With RPBE//rev-vdW-DF2, we obtain for the reaction SiHCl3* → SiCl3* + H* on Si-terminated NiSi2(111) precovered with 15.6 Ni per nm² (1.15 nm² cell) (remark: only an estimate, as no saddle converged; a reactant or product has no intact minimum) a reverse barrier height, Eb,rev, from products at infinite separation on the surface of 0.06 eV, an Ea,app (from the gas-phase reactant) of -0.49 eV and a TS energy shift, covered minus clean surface, gas-referenced of -1.39 eV.
Calculations on HF2⁻ attack on Si(SiH3)3–Br (molecular model of silicon after a halogen etch) in water with rupture of the Si–Br bond (no added explicit water, 1 mol L⁻¹ etchant, associative reaction path) with PBE0-D3(BJ)/SMD//B3LYP-D4 (remark: this method missed its lab check; no saddle was found, so a constrained structure stands in for it; with so few waters the separated reactants lie too high, so the etchant seems too reactive) yield a Gibbs energy of activation for TS1 measured from the separated reactants (Si-F formation and H transfer, 25 °C) of 31.1 kJ/mol and a Gibbs free energy of TS2 (Si–Br bond cleavage) relative to the separated reactants at 25 °C of -17.2 kJ/mol.